- amorphous HfO2 with 6.7 OH per nm², reaction [C2H2N3]* + HfCp(NMe2)3 → NMe2* + [C2H2N3]Hf(C5H5)(NMe2)2* (HfCp(NMe2)3 = (cyclopentadienyl)tris(dimethylamido)hafnium) at a full inhibitor layer of 1,2,4-triazole (bound by triazole + OH* → C2H2N3* + H2O; 4.2 per nm²), less one molecule per cell,, 1.19 nm² cell, gas at 10 Pa: transition-state theory on HSE06-D3(BJ)//r2SCAN+rVV10 (remark: not checked against measurements; an unconfirmed saddle; one patch of a glass that a learned potential made; with estimated vibrations) log10 of the rate constant from the adsorbed state in s⁻¹ at 250 °C -5.1